DFT results

CoPdSn2(10-10) (P-3m1, #164), 10.2 Å thick film by DFT-PBEsol => work function 4.26 eV
Hf5Fe4Pd(101) (P4/mmm, #123), 6.0 Å thick film by r2SCAN+rVV10 => work function 4.02 eV
Sc3CuAl2, (101)-cut slab, around 12 Å thick, {310} surface in the parent cubic setting, substitutional Ga on the outermost Al sites by HSEsol => work function 3.69 eV
Nb2Ru3Al(110) (P4/mmm, #123), 4.4 Å thick film by DFT (r2SCAN) => work function 4.57 eV
La2AlSi(010) (P21/m, #11), 12.2 Å thick film by HISS => work function 2.96 eV
PtPdTe3S, Cu substituting for Pt in a sheet, 1 in 4 by DFT (r2SCAN) (remark: doubtful) => work function 4.71 eV
VCr(010) (Cmmm, #65), 10.4 Å thick film by DFT-PBEsol => work function 4.93 eV
TiNbMoCo(010) (Imm2, #44), 8.5 Å thick film by DFT (r2SCAN) => work function 4.21 eV